First-principles data

Task: estimate the PBEsol result for Ge substituting for Al at the Σ3 (111)[1$\bar{1}$0] symmetric tilt grain boundary in RuAl with the CsCl structure (one solute atom per 0.62 nm²) (remark: not checked against measurements).
Answer: impurity segregation energy at the most favourable site with respect to a substitutional lattice site in bulk RuAl (negative = exothermic) 0.00 eV

Task: estimate the PBEsol result for Si substituting for Ru at the coincidence interface of RuAl(110) with Ta-terminated WC-type TaN(0001) (one solute atom per 1.51 nm², matched at 6:10 surface cells, rotated by 24.7°, TaN strained by 1.6% and -0.5%) (remark: not checked against measurements; an idealized interface, with no sites tried inside the TaN; a lower, rearranged form isn't counted).
Answer: impurity segregation energy at the most favourable site with respect to a substitutional lattice site in bulk RuAl (negative = exothermic) -0.27 eV

Task: estimate the r²SCAN result for P-for-Al substitution at the coincidence-site-lattice interface of RuAl(110) with O-terminated α-quartz SiO$_{2}$(0001) (one solute atom per 1.26 nm², matched at 10:6 surface cells, rotated by 0°, SiO2 strained by 1.1% and -1%) (remark: not checked against measurements; an idealized interface, with no sites tried inside the SiO2; the partner has distorted; may not be fully relaxed; the host has moments that may be an artifact; the interface was relaxed in a higher electronic state).
Answer: impurity segregation energy at the most favourable site with respect to a substitutional lattice site in bulk RuAl (negative = exothermic) -0.42 eV

Q: What does r²SCAN give for Si replacing Al at the coincidence interface between RuAl(110) and Ti(0001) (one solute atom per 1.26 nm², matched at 10:18 surface cells, rotated by 5.3°, Ti strained by -2.2% and -4.2%) (remark: not checked against measurements; an idealized interface, with no sites tried inside the Ti; a lower structure may exist; a lower, rearranged form isn't counted)?
A: The impurity segregation energy at the most favourable site with respect to a substitutional lattice site in bulk RuAl (negative = exothermic) is -0.04 eV.

Q: What does r²SCAN give for Co substituting for Ru at the coincidence interface of RuAl(110) with Si-terminated 3C-SiC(111) (one solute atom per 1.64 nm², matched at 13:20 surface cells, rotated by 16.1°, SiC strained by 0.8% and -1.3%) (remark: not checked against measurements; an idealized interface, with no sites tried inside the SiC)?
A: The impurity segregation energy at the most favourable site with respect to a substitutional lattice site in bulk RuAl (negative = exothermic) is -0.26 eV.